Simulation summary

Si(100)-(2×1), with one F on each dimer atom, etch step (*O)(*Si)(*SiF)SiF + HF(g) → (*Si)(*SiF)SiF2···*OH (HF adding across the Si-O back bond; O inserted in one of its back bonds), 1.18 nm² cell; transition-state theory on HSE06-D3(BJ)//r2SCAN+rVV10 (remark: r2SCAN+rVV10 missed its lab check on barriers); log10 of the rate of crossing the barrier in s⁻¹ (from the gas at 1 Torr, per free site, 25 °C): -11.6; log10 of the rate of crossing the barrier in s⁻¹ (from the gas at 1 Torr, per free site, 250 °C): -5.5; log10 of the rate of crossing the barrier in s⁻¹ (from the gas at 1 Torr, per free site, 600 °C): -2.2; log10 of the rate constant of crossing the barrier in s⁻¹ (from the adsorbed state, 25 °C): -7.4; log10 of the rate constant of crossing the barrier in s⁻¹ (from the adsorbed state, 250 °C): 0.8; log10 of the rate constant of crossing the barrier in s⁻¹ (from the adsorbed state, 600 °C): 5.2